Calculated properties

Mg2As2O7 (C2/m), at 15 GPa | LDA+U | computed E_g (direct) 3.931 eV
Ge3Si (P3m1), +1% biaxial strain in the (0001) plane | GW (G0W0 from HSE06) | computed E_g (direct) 0.791 eV
TaSc₂LiO₆ (R3, rhombohedral), +2.25% biaxial strain in the (0001) plane | DD-RSH-CAM+SOC | computed E_g (direct) 7.393 eV
Zn₂CdSTe₂ (I-4m2, tetragonal), -3% uniaxial strain along [001] | HSE06 | computed E_g (direct) 1.815 eV | ΔE vs. the undeformed cell 2.844 meV atom⁻¹ | uniaxial stress (+ tensile, − compressive) -1.056 GPa